Simulation summary

PBE gives NbOS₅TaTl₂ (Pmmm, #47) (at 1 GPa) (remark: doubtful) a density of states at the Fermi energy of 0.214 states/eV per atom. PBE predicts that Ag₃Mg (P6₃/mmc, #194) (on the lattice of MgCd3) has a density of states at the Fermi energy of 0.274 states/eV per atom.